Calculated properties

Q: What does the study of adsorption in HSE06+D4 (starting from r2SCAN's structures) give for the (010) orthorhombic lanthanum scandate surface?
A: The F* adsorption energy ΔE_ads (hybrid DFT, HSE06+D4) is -0.118 eV.

Task: estimate the the study of adsorption in HSE06+D4 (starting from r2SCAN's structures) result for the (210) surface of rock-salt CaO [Fm-3m].
Answer: F* adsorption energy ΔE_ads (hybrid DFT, HSE06+D4) 0.164 eV